Calculated properties

* α-cristobalite SiO2(101) with 4.9 Si-H per nm², etch step (*O)3SiH + HF(g) + HF(g) → (*O)3SiF + HF(g) + H2(g) (HF replacing H, with a second HF as the proton's relay), supercell cross-section 1.63 nm²: HSE06-D3(BJ)//r2SCAN+rVV10 with a ωB97M-V cluster correction (remark: r2SCAN+rVV10 missed its lab check on barriers) activation energy from the adsorbed state 1.63 eV, E_TS (relative to separated reactants) 1.00 eV, ΔE‡_rev (adsorbed products → TS) 2.72 eV
* Si(111) terminated with one H per outermost Si atom, etch step H(g) → H (on the site's own Si), with the surface's Si-Si (the named bond) parted, which frees SiH2(OH)2 (the first reaction of H• near the Si-Si back bond of (*Si)SiH(OH)2), 1.15 nm^2 surface supercell: RPBE//r2SCAN+rVV10 (remark: r2SCAN+rVV10 missed its lab check on barriers; another bond may react more easily; semilocal DFT tends to lower or remove radicals' barriers) activation energy from the adsorbed state 0.10 eV, E_TS relative to the separated reactants 0.19 eV, overall energy barrier (largest energy rise from any state to any later state) 0.19 eV